First-principles data

MoSeS in P-3m1, No. 164 by r2SCAN → electron-phonon coupling λ with 0.05 electrons per atom in r2SCAN 0.50, logarithmic mean energy of the phonons that couple with 0.05 electrons per atom in r2SCAN 20.2 meV, superconducting temperature by anisotropic theory with 0.05 electrons per atom in r2SCAN 2.6 K, superconducting temperature with 0.05 electrons per atom in r2SCAN 2.6 K
TiVC2 in R-3m, No. 166, wavelength: 633, thickness: 10 by PBEsol, for the best-conducting or the mean polarisation (remark: above a zero of ε1 at 1.15 eV that is too damped to count) → energy of the lowest plasmon for the best-conducting or the mean polarisation 12.07 eV